Simulation summary

compound & space group & theory & shear modulus [GPa] & Young's modulus [GPa] & experiment \\
\hline
rutile SnO₂ & P4₂/mnm & r2SCAN meta-GGA & 99 & 256 & shear modulus 101.67 GPa (rutile, 298 K, Hill average from single-crystal constants, ultrasonic pulse), Young's modulus 263 GPa (298 K) \\
Zr₁₀In₃Sb₃ & P6̄2m & r2SCAN+rVV10 & 56 & 144 & - \\
Ag4TeS5 & I4/m & r2SCAN+rVV10 & 25 & 67 & - \\
CaZr(BO₃)₂ & R3̄ & r2SCAN+rVV10 & 60 & 155 & - \\
cubic Nb₃Sn & - & DFT-LDA & 39 & 109 & Young's modulus 130 GPa (A15, polycrystal, 300 K, reacted layer, about 1-2 at.% Cu, slightly Sn-poor, vibrating reed) \\
Ag₃AsS₄ & P4̄3m & r2SCAN meta-GGA & 13 & 35 & - \\
Zr₄GaC₂ & Cmcm & r2SCAN meta-GGA & 103 & 254 & - \\
CaSc₂Rh₃ & P4/mmm & r2SCAN meta-GGA & 50 & 130 & - \\